According to rVV10, trigonal Zr3SSeTe4 (P3m1, trigonal) ((0001)-plane biaxial strain: +2%, cell clamped out of plane) has a DOS near E_F (about ±0.2 eV) of 0.198 states/eV per atom, a strain energy E_s of 6.585 meV atom⁻¹ and an average in-plane stress (tensile positive) of 1.732 GPa.

According to r2SCAN, tetragonal Ti4Fe (I4/m, tetragonal) (-0.8% (001) biaxial strain) has a unit cell dimension a of 7.091 Å, a unit-cell edge length c of 3.016 Å, a density ρ of 5.416 g/cm3, a mean nearest-neighbor separation of 2.546 Å, a shortest Ti nearest-neighbour distance of 2.546 Å and a maximum distance from Ti to its first-shell neighbors of 3.016 Å.

At the r2SCAN+rVV10 level, trigonal TaHf2S2Se4 (P3m1, trigonal) shows an atomic volume of 23 Å³ per atom.

According to HISS, rhombohedral Ge6SiC (R3m, rhombohedral) (under uniaxial strain of +1% in the [0001] direction, other dimensions fixed) has a calculated band gap of 0.0 eV.